First-principles data

formula & symmetry & case & theory & remark & result & measured \\
\hline
laitakarite (Bi$_{4}$SSe$_{2}$) & - & at 1.5 GPa & r²SCAN+D3(BJ) & - & lattice parameter a 4.203 Å; c lattice constant 39.51 Å; crystal density 8.454 g/cm³; average nearest-neighbour interatomic distance 2.914 Å; shortest Bi–X distance (X in the first shell) 2.865 Å; distance from Bi to its farthest first-shell neighbor 2.986 Å & Bi4SSe2 (laitakarite, R-3m) at ambient pressure: a = 4.225, c = 39.93 Å, density = 8.12 g/cm³ \\
Sr2RuAgN & P4/mmm & - & DFT-PBEsol & doubtful & ρ(300 K) 10.5 micro-ohm cm & - \\
Pb$_{7}$Se$_{5}$Te$_{2}$ & R-3m, no. 166 & - & r²SCAN+rVV10 & - & formation energy -0.62 eV per atom & - \\
ordered K$_{0.5}$Rb$_{0.5}$CaAs$_{0.5}$Sb$_{0.5}$ & P4mm, no. 99 & - & DFT (LDA) & doubtful & mean high-frequency relative permittivity 6.340; n$_{avg}$ (long-wavelength limit, mean over directions) 2.518 & - \\